Na2Sb(SO4)F3 [Cmce] was studied in r2SCAN shifted to the HSE06 gap, where its direct absorption edge (α = 1 μm⁻¹) equals 6.12 eV, its calculated absorption onset energy minus bandgap equals 0.13 eV, its direct absorption edge (α = 10 μm⁻¹) equals 6.18 eV, its linear absorption coefficient (direct transitions, 589 nm) equals 0.00 per μm and its maximum theoretical PV efficiency for a 0.5-micrometer-thick absorber (direct absorption only) equals 0.0 %.
Within r2SCAN shifted to the HSE06 gap, barium tetraborate [Pnma, #62] is found to have a direct absorption edge (α = 1 μm⁻¹) of 8.86 eV, a calculated absorption onset energy minus bandgap of 0.47 eV, a direct absorption edge (α = 10 μm⁻¹) of 9.56 eV, a linear absorption coefficient (direct transitions, 589 nm) of 0.00 per μm and a maximum theoretical PV efficiency for a 0.5-micrometer-thick absorber (direct absorption only) of 0.0 %.